Simulation summary

| Formula | Symmetry | Case | measured | Theory | Remark | Result |
|---|---|---|---|---|---|---|
| MnCoNi2B2 | Fmm2, #42 | - | - | MACE-MPA-0 (machine-learned potential) | without LO-TO splitting | highest zone-center phonon frequency 500 cm⁻¹ |
| Zn8SeS3Te4 | I-4m2, #119 | - | - | HSE06@PBE | - | calculated band gap 1.83 eV |
| trigonal lithium metaniobate | - | (11-20) facet, film 10.3 angstroms in thickness | bulk LiNbO3 (trigonal, R3c): band gap = 4.2 eV (single crystal) | HSE06@PBE | - | calculated band gap 5.05 eV |
| TiGeSi | F222, #22 | (110) facet, film 4.2 angstroms in thickness | - | DFT-LDA | - | density of states within about 0.2 eV of the Fermi level 0.570 states/eV per atom |
| CoPtNi | P3m1, #156 | Ir substituting for Pt, 1 out of 9 | - | r2SCAN meta-GGA | doubtful: it includes the strain energy of another functional's geometry | substitution energy 0.17 eV |
| Sc5In2N7 | C2/m | - | - | TPSS | - | calculated widest gap near the Fermi level 0.920 eV; calculated gap between filled and empty levels 0.920 eV |
| Sn5SiGe6 | P3m1 | - | - | rSCAN | - | formation energy 0.07 eV per atom |
| YScInN3 | - | (010) surface slab, thickness ≈ 7 Å, indices referred to the ordered cell | - | HSE06 hybrid DFT | - | electron affinity 2.16 eV |
| Li6Hf2O7 | C2/c | V substituting for Hf, 1 in 4 | - | r2SCAN meta-GGA | - | net spin moment of the cell 1 μB; largest spin moment on one atom 0.971 μB |
| ZrNi4As2 | P42/mnm, #136 | - | - | r2SCAN meta-GGA | - | density of states within about 0.4 eV of the Fermi level 0.690 states/eV per atom |
| SnGeO4 | P-421m, #113 | Ag substituting for Sn, 1 out of 4 | - | r2SCAN meta-GGA | doubtful | net spin moment of the cell 0.500 μB; largest spin moment on one atom 0.186 μB |
| hafnium(IV) oxide (HfO2) | Pca21, #29 | (100) facet, film 7.8 angstroms in thickness | - | DFT (PBEsol) | - | ionization potential 7.26 eV |
| cadmium monosulfide (CdS) | I-4m2, #119 | neutral interstitial O atom, 32-atom simulation cell, +2% equibiaxial strain parallel to (001) | undoped CdS (P63mc): band gap = 2.4 eV (295 K) | HSE06 hybrid DFT | - | calculated widest gap near the Fermi level 1.782 eV; calculated gap between filled and empty levels 1.782 eV |
| Re3Se4Cl | P-1, #2 | nanosheet, 1-layer slab | - | HSE06@PBE | - | ionization potential 6.72 eV |
| titanium(IV) oxide (TiO2) | I4/m, #87 | Hf substituting for Ti, 1 out of 12 | undoped TiO2 (anatase, I41/amd): band gap = 3.26 eV | HSE06 hybrid DFT | - | calculated widest gap near the Fermi level 3.164 eV; calculated gap between filled and empty levels 3.164 eV |
| L10 FePd | P4/mmm | (110) surface, 3.8 Å film | - | AM05 | - | net magnetic moment 1.74 μB per atom |